Au2In3Sb (space group R3m) was studied in DFT-LDA, where its density of states within about 0.2 eV of the Fermi energy equals 0.366 states/eV per atom.
Within r²SCAN, TaNbP2 (space group P-6m2) (P = 4 GPa) is found to have a density of states within about 0.2 eV of the Fermi energy of 0.150 states/eV per atom and a ⟨v_F⟩ of 4.183 10⁵ m/s.